First-principles data

Compound & Symmetry & Case & Functional & Result \\
\hline
SrTi2SnO6 & Fm-3m & - & Meep, on r2SCAN with the gap of HSE06 & wire-grid polarisation extinction ratio for 248 nm light 42.8 dB; wire-grid polarizer transmittance at 248 nm 34 % \\
Mg6B2N & P-6m2 & - & DFT (PBEsol) & magnetic moment per atom 0.00 μB/atom \\
NaCaLa6Al12Th8Si12O20 & R-3m & (0001) surface & r2SCAN meta-GGA & E_vac − E_F 2.05 eV \\
Sb3AsO6 & P2_1 & - & r2SCAN+rVV10 & magnetic moment per atom 0.00 μB/atom \\
Cr2GaB & P6_3/mmc & - & DFT (PBEsol) & magnetic moment per atom 0.00 μB/atom \\
Li4Zn2P2S & P-3m1 & - & r2SCAN+D4 & cell volume per atom 15.6 Å3/atom \\
Sc4HO3 & Pm-3m & - & r2SCAN meta-GGA & ρ 4.28 g/cm3; ΔE vs. competing phases 143 meV/atom; E_coh per atom 5.78 eV atom⁻¹; density of states at the Fermi level 0.40 per eV per atom \\
BiInSe2 & R-3m & - & r2SCAN meta-GGA & magnetic moment per atom 0.00 μB/atom \\